Calculated properties

Within GW (G0W0@PBE), NiAs-type magnesium telluride [P63/mmc, hexagonal] (ε_biax = +2% in the (10-10) plane) is found to have a calculated band gap of 1.57 eV. In experiments on unstrained MgTe (phase not stated), the band gap is 3.49 eV. ZrO2 [P42/nmc] was studied in GW (G0W0@PBEsol), where its calculated band gap equals 5.64 eV. Experimentally, ZrO2 (P42/nmc) has a band gap of 5.8 eV (tetragonal). Y2ScAlO6 [P4/mmm] (on the lattice of Bi2ScAlO6) was studied in DFT (PBE), where its calculated band gap equals 2.30 eV. Ga3AlAsSb3 [R3m, rhombohedral] (ε_biax = +1.5% in the (0001) plane) was studied in mBJ, where its calculated band gap equals 0.76 eV.